Calculated properties

[LDA] LiAlSnPbO₆ (R3) (remark: doubtful: it includes the strain energy of another functional's geometry): excess enthalpy over a mechanical mixture of R3 LiAlPb₂O₆ and R3 LiAlSn₂O₆ = -2.017 meV/atom